Simulation summary

formula & symmetry & system & theory & remark & result \\
\hline
InGaZnO4 (amorphous, low density, 4.75 g/cm³) & - & O atom (bonded to 2 In and 1 Ga; 3.90 Å from the defect) at interstitial H (charge +1; as a hydroxyl; nearest metals Ga at 2.4 Å, In at 2.7 Å, Ga at 3.3 Å, Zn at 3.5 Å and Ga at 3.7 Å) & DFT (r2SCAN) & such values missed their lab check; a learned potential made the glass & ¹⁷O quadrupolar coupling constant C_Q 5.74 MHz; quadrupole asymmetry parameter η 0.19 \\
elementary step CH2CN* + * → CHCN* + H* on Co(0001) & - & - & rev-vdW-DF2 & - & C–H distance in the transition state, breaking bond 1.59 Å; abs(ν_imag) at the TS, rigid slab 877 1/cm; net charge on the adsorbate at the saddle point (Bader partitioning) -0.91 e; ΔZPE‡ (forward) -0.15 eV \\
α-cristobalite SiO2(101) slab bearing 4.9 single silanols (≡Si-OH) per square nanometer of surface & - & band of the O-H stretch of hydrogen-bonded OH bonded to Si (the higher in wavenumber of 2 such; one mode per cell) at the reacting site after the step O-SiH2I* + H2O → O-SiH2(OH)* + HI (earlier: SiH2I2 binds at O-H and loses I as HI), slab model with a cell area of 1.6 nm² & DFT (PBEsol) & not checked against measurements; the product may have lower forms; rough, from few k-points & per-cell infrared absorption intensity summed over x and y in the surface plane 540 km/mol \\
cyclo[CH(SiH2)CHCHCHCH](ads) → Cp(ads) + SiH2(ads) on the Si-terminated (111) surface of C54-TiSi2 & - & - & RPBE//rev-vdW-DF2 & - & activation energy (E_a) relative to the adsorbed reactant state 0.56 eV \\
H/Si(001)-(2×1), H-covered everywhere but the reaction site & - & reaction PH3(g) → PH2* + H* (dissociative adsorption) at the two atoms of one dimer (bare Si and bare Si), 2.36 nm² simulation cell & r2SCAN+rVV10 & not checked against measurements & adsorption energy before reaction (negative if bound) -1.09 eV; reaction energy relative to the separated reactants -2.50 eV \\
SiH-NH + HF/H3O⁺ reaction (aq, Si–N cleavage, corner site of the Si4(NH)6 cage model of silicon nitride, other corners bearing H) & - & associative route in 1 M pre-associated etchant with 3 extra explicit solvent waters & LC-ωPBE-D3(BJ)/SMD//B3LYP-D4 & this method missed its lab check; in ωB97M-V/SMD the path only runs downhill; ωB97M-V's Si-N barriers are far below those from measured etch rates & Gibbs energy of activation at 25 °C taken as the largest increase from the reactants or any preceding minimum 1.5 kJ mol⁻¹; log10 of the pseudo-first-order Eyring rate constant per bond in s⁻¹ at 25 °C and 1 mol/L preassociated etchant 12.5 \\
isolated neutral Hf–Au atom pair & - & lowest state found, referenced to the free atoms & scalar-relativistic PBE0 & not checked against measurements; lacks spin-orbit coupling, which matters here & interatomic potential at 1.8 Å 5.495 eV; interatomic potential at 2 Å 0.258 eV; interatomic potential at 2.2 Å -1.915 eV \\
the gas-phase reaction CoCp(CO)(NCMe) → CoCp(CO) + MeCN & - & NCMe: acetonitrile & ωB97M(2)//PBE0-D3(BJ) & this method missed its lab check; far from the other functionals; a ground state's spin is unsure & bond dissociation enthalpy at 298 K 184.2 kJ mol⁻¹ \\
TiAl3 & I4/mmm & Mg migration by the vacancy mechanism, on Al's site, paired with a vacancy of Al & RPBE on r2SCAN geometries & not checked against measurements; the host rearranges differently round the pair and the lone vacancy & solute–vacancy binding energy (positive = attractive) 0.37 eV \\
reaction GeOF2(g) → GeF2(g) + O(g) & - & - & B2GP-PLYP-D3(BJ)//ωB97X-D3(BJ) & not checked against measurements & BDE(0 K) 2.94 eV \\
the gas-phase dissociative ionization e⁻ + GeH(NH2)3 → Ge(NH2)3 + H⁺ + 2 e⁻ & - & - & ωB97M-V//ωB97X-D3(BJ) & not checked against measurements & thermochemical threshold at 0 K 16.87 eV \\
amorphous indium gallium zinc oxide with an atomic ratio of In:Ga:Zn = 3:1:2 & - & O atom (bonded to 2 In, 1 Ga and 1 Zn; 2.97 Å from the defect) at an O vacancy holding one H (charge +1; as H on metal; the missing O was bonded to 2 In and 2 Zn; nearest metals Zn at 1.9 Å, In at 2.1 Å, In at 2.9 Å, Zn at 3.1 Å and Ga at 3.1 Å) & DFT (r2SCAN) & not checked against measurements; a learned potential made the glass; without the cell's charged background, about 0.2 eV higher per unit of positive charge; with the core hole its sign may differ & O 1s binding energy shift in the initial-state approximation, relative to the O mean in the pristine film -0.40 eV; initial-state oxygen 1s core-electron binding energy minus that of the same atom without the defect -0.10 eV \\
single Ru adatom at an A step (square microfacet) of Ru(0001) whose edge carries Sb in every third site & - & - & transition-state theory on r2SCAN+rVV10 with PBEsol's prefactor & this method missed its lab check on barriers; the adatom is metastable, as it's lower once it enters or rearranges the surface; functionals disagree on its spin; the slab's magnetism may be an artefact; the added element's arrangement is assumed & hopping rate per path for step descent at 25 °C 0.28 s⁻¹; hopping rate per path for step descent at 100 °C 120 s⁻¹; hopping rate per path for step descent at 250 °C 130000 s⁻¹; hopping rate per path for step descent at 400 °C 6.2e+06 s⁻¹ \\
the gas-phase dissociative electron attachment e⁻ + VCl3(OEt) → VCl3 + OEt⁻ & - & - & PBE0-D3(BJ)//ωB97X-D3(BJ) & not checked against measurements & thermochemical threshold at 0 K 1.67 eV \\
AlN(0001), with NH2 on three in four of the top Al atoms and NH3 on the rest & - & reaction N-H* + MoF6 → N-MoF5* + HF, 1.00 nm² cell, gas at 10 Pa & transition-state theory on ωB97M-V//r2SCAN+rVV10 & not checked against measurements; other bonds change too; the polar slab has an unscreened field & −k_B d ln k_des/d(1/T) of the gaseous product at 250 °C 0.52 eV; log10 of the first-order rate constant for desorption of the gaseous product in s⁻¹ at 250 °C 10.0 \\
amorphous indium gallium zinc oxide with an atomic ratio of In:Ga:Zn = 10:1:1 & - & In atom (bonded to 6 O at 2.08 to 2.38 Å), quenched, defect-free, sample ID 4 & DFT (r2SCAN) & such values missed their lab check, which had only other elements; a learned potential made the glass; the sign means little, as η is near 1 & ¹¹⁵In C_Q 152 MHz; quadrupole asymmetry parameter η 0.99 \\
amorphous In-Ga oxide (In:Ga = 1:1) & - & Ga atom (bonded to 4 O; to 5 O without the defect; 2.65 Å from the defect) at an O vacancy holding one H (charge -1; as H on metal; the missing O was bonded to 3 In and 1 Ga; nearest metals Ga at 1.7 Å, In at 1.8 Å, In at 2.5 Å, Ga at 3.6 Å and Ga at 3.7 Å) & DFT (r2SCAN) & such values missed their lab check; a learned potential made the glass; metals trap two of the electrons, and in HSE06 such forms are almost never as stable as charge +1 & ⁷¹Ga quadrupole coupling constant (C_Q) 26.5 MHz; quadrupole asymmetry parameter η 0.56 \\
cubic Pt3Al & Pm-3m, no. 221 & relaxed using the r2SCAN functional & PBEsol + Boltzmann transport with a constant mean free path & the same calculation in r2SCAN missed its lab check; the lattice has imaginary phonons at 295 K in one or more functionals & ordinary low-field Hall coefficient R_H at 295 K (negative for electrons) 1.94 ×10⁻¹⁰ m³/C \\
cristobalite-like GeSe2 & I-42d & interstitial F, with the pure elements as reservoirs & rev-vdW-DF2 with HSE06 band edges & a lower state may be missing; not checked against measurements & formation energy with the Fermi level at midgap -1.68 eV; thermodynamically stable charge state at E_F = E_VBM + E_g/2 -1 e \\
amorphous HfO2 film surface with an areal OH density of 6.7/nm² & - & reaction O-H* + Hf(MeCp)2Me2 → O-Hf(MeCp)Me2* + MeCpH (Hf(MeCp)2Me2 = dimethylbis(methylcyclopentadienyl)hafnium) at a full inhibitor layer of bis(dimethylamino)dimethylsilane (bound by SiMe2(NMe2)2 + H* → SiC4H12N* + C2H7N; 1.7 per nm²), less one molecule per cell,, 1.19 nm² slab cell, gas phase at 10 Pa & transition-state theory on optB88-vdW//r2SCAN+rVV10 & not checked against measurements; an unconfirmed saddle; one patch of a glass that a learned potential made; with estimated vibrations & log10 k_fwd (k_fwd in s⁻¹, adsorbed reactant) at 250 °C -8.8 \\
wurtzite Al0.67Sc0.33N with Ti on 4.17% of the cation sites and C on 4.17% of the anion sites & - & stress-free, one quasi-random Al30Sc16Ti2C2N46 cell, single domain & DFT (PBEsol) & not checked against measurements & piezoelectric stress coefficient e33 2.91 C m⁻²; piezoelectric stress coefficient e31 -0.78 C m⁻²; piezoelectric stress coefficient e15 -0.21 C m⁻²; effective thin-film piezoelectric coefficient e31,f -3.00 C m⁻² \\
amorphous indium zinc oxide with an atomic In:Zn ratio of 1:5 & - & Zn atom (bonded to 4 O; 2.55 Å from the defect) at interstitial H (charge +1; as a hydroxyl; nearest metals Zn at 2.5 Å, Zn at 2.5 Å, Zn at 2.5 Å, Zn at 2.6 Å and Zn at 2.7 Å) & LAK on r2SCAN geometries & such values missed their lab check; a learned potential made the glass & electric quadrupole interaction constant C_Q(⁶⁷Zn) 28.3 MHz \\
zinc blende gallium phosphide & - & substitutional F on the P site (FP), off-centre F configuration, q = +2, n_def = 1 × 10^20 cm^-3, phonon–electron scattering omitted & PBEsol (partly with r2SCAN force constants) + T-matrix and Boltzmann transport & the same calculation in r2SCAN missed its lab check on dopants that give free carriers; the defect's scattering is probably a little low & κ_lat at room temperature with boundary scattering (L = 20 nm) 5.62 W/m·K; κ_lat at room temperature with boundary scattering (L = 100 nm) 9.94 W/m·K; κ_lat at room temperature with boundary scattering (L = 1000 nm) 15.4 W/m·K \\
Ga-doped stepped Ir(211) (one dopant atom on the Ir site 0.7 Å below the surface) & - & - & RPBE on rescaled rev-vdW-DF2 geometries & the same calculation in rev-vdW-DF2 missed its lab check on pure metals & substitution energy of Ga for Ir (Ga referenced to gas-phase GaH3 minus 3/2 H2, Ir to solid Ir) -2.49 eV; solute segregation energy (zero at the corresponding site 4.6 Å deep, negative where this site is more stable) -1.16 eV \\
Al at the Σ17 (530)/[001] STGB of body-centered cubic Mo & - & one solute per 0.87 nm² of boundary area & DFT (r2SCAN) & this method missed its lab check & lowest segregation energy, referenced to a substitutional site in bulk Mo (negative values favour segregation) -0.16 eV \\
outdiffusion of hydrogen at the RuAl(100) surface with Al termination & - & 1.4 at./nm² of H, subsurface-to-surface migration between the most stable sites, starting depth up to 2.15 Å & rev-vdW-DF2 & not checked against measurements; has an imaginary mode, so a lower structure may lie near & overall classical barrier height (ZPE excluded) 0.55 eV; shift in activation energy due to zero-point vibrations 0.07 eV; preexponential factor A at 300 °C 1.9e+11 s⁻¹ \\
monoclinic (P21/c) HfO2 with Y on 6.25% of the cation sites and compensating vacancies on 1.56% of the O sites & - & stress-free, one quasi-random Hf30Y2O63 cell & DFT (r2SCAN) & - & min(a_pc, b_pc, c_pc) 5.135 Å; intermediate-length cell edge in the pseudocubic setting 5.198 Å; largest of the three pseudocubic cell lengths 5.308 Å \\
single Rh-for-Ni substitution 4.2 Å under the mixed Al–Ni termination of NiAl(110) & - & - & RPBE on rescaled rev-vdW-DF2 geometries & the same calculation in rev-vdW-DF2 missed its lab check on pure metals & reaction energy for substituting Rh for Ni, consuming solid Rh and forming ferromagnetic solid Ni -0.67 eV \\
gaseous BH3(NMe3) & - & name: trihydrido(trimethylamine)boron & B2GP-PLYP-D3(BJ)//ωB97X-D3(BJ) & not checked against measurements & vertical ionization potential 10.23 eV; adiabatic IP 8.71 eV \\
amorphous indium gallium zinc oxide with an atomic ratio of In:Ga:Zn = 1:2:1 & - & O atom (bonded to 2 Ga and 1 Zn; 2.75 Å from the defect) at interstitial H (charge +1; as a hydroxyl; nearest metals Zn at 2.5 Å, Zn at 2.5 Å, Zn at 2.5 Å, Ga at 3.2 Å and Ga at 3.2 Å) & DFT (r2SCAN) & such values missed their lab check; a learned potential made the glass & ¹⁷O quadrupolar coupling constant C_Q 5.14 MHz; quadrupole asymmetry parameter η 0.59 \\
gaseous Zn2(C8H18NO)2(Et)2 (C8H18NO has SMILES CC(CC(C)(C)[O-])N(C)C) & - & from the crystal with space group P-1, 1 formula unit per primitive cell & rev-vdW-DF2 & - & dipole moment magnitude 0.00 D; lowest harmonic vibrational wavenumber 25 1/cm; average Zn-O bond distance 2.005 Å; average Zn-C bond distance 1.979 Å; average Zn-N bond distance 2.264 Å \\
decomposition of SiH2I* into SiH2* and I* over the Mo/Si-terminated (110) facet of MoSi2 in its tetragonal phase & - & - & harmonic transition-state theory on RPBE//rev-vdW-DF2 & - & base-10 logarithm of the forward reaction rate constant in s⁻¹ at 200 °C 10.0; base-10 logarithm of the forward reaction rate constant in s⁻¹ at 300 °C 10.6; base-10 logarithm of the forward reaction rate constant in s⁻¹ at 400 °C 10.9; log10(k_rev/s⁻¹) at 300 °C, per site at unit coverages 7.5 \\